Calculated properties

r2SCAN run on TaZrCo4Mo2 intermetallic (P-4m2), in the unit cell of TaNbCo4Mo2 finished: mean density of states in a window of roughly ±0.2 eV centred on EF = 0.921 states/eV per atom
LDA run on MnFeCoPt intermetallic (I-4m2), in the unit cell of MnFeCoNi finished: mean density of states in a window of roughly ±0.2 eV centred on EF = 1.492 states/eV per atom, average Fermi velocity = 2.930 10⁵ m/s, electron spin polarization in an energy window around EF = 3.11 %, largest local spin magnetic moment μ_spin = 0.749 μB
PBEsol run on RhNiAgIn3 intermetallic (Amm2), ε_biax = +2% in the (001) plane finished: mean density of states in a window of roughly ±0.2 eV centred on EF = 0.444 states/eV per atom, average in-plane stress (tensile positive) = 3.408 GPa
HSE06 run on Ta3Cr4 (I4/mmm) finished: mean density of states in a window of roughly ±0.2 eV centred on EF = 0.667 states/eV per atom